Calculated properties

H2O(ads) → OH(ads) + H(ads) on Ru(10-15) with 1.2 nm⁻² of preadsorbed 2,4-dimethylpentadienyl (1.69 nm² cell, dmpd: 2,4-dimethylpentadienyl) was studied in RPBE//rev-vdW-DF2 (remark: any barrier to entering the layer is left out), where its transition-state energy referenced to the vapour-phase reactant equals 0.38 eV.
Within r2SCAN+rVV10//rev-vdW-DF2, the reaction (CH3)3CNH2* → CH3C(CH2)(CH3)NH2* + H* on Mo(110) precovered with 2.3 (Cp) per nm² (1.75 nm² cell) (remark: the same calculation in rev-vdW-DF2 missed its lab check on clean surfaces' barriers; any barrier to entering the layer is left out) is found to have a transition-state energy referenced to the vapour-phase reactant of -0.43 eV.